DFT results

gas-phase ligand exchange Pt(CH3)3Cp + Al(CH3)3 → Pt(CH3)4 + Al(CH3)2Cp by ωB97X-D3(BJ) → Pt-C distance (new bond in the first product) 2.10 Å, Pt-C Mayer bond order (new bond in the first product) 0.80, Hirshfeld charge on the Pt in the first product 0.54 e, Al-C distance (new bond in the second product) 2.26 Å, Al-C Mayer bond order (new bond in the second product) 1.88, Hirshfeld charge on the Al in the second product 0.50 e